hybrid DFT (HSE06) gives Ba3SrS4 [Pm-3m] (remark: doubtful: it includes the strain energy of another functional's geometry) an energy of mixing ΔE_mix (reference states: SrS and BaS, both in space group Fm-3m) of 24.80 meV/atom.